Computed values

* cubic ZrRh2Be intermetallic (Fm-3m), element: Be: PBEsol, harmonic one-dimensional root mean square displacement of beryllium atoms at 298 K (PBEsol) 0.105 Å